First-principles data

We ran DD-RSH-CAM on Ir_C in 3C-silicon carbide (space group F-43m) and found that its highest stable charge is 1 e and its lowest stable charge is 0.00 e.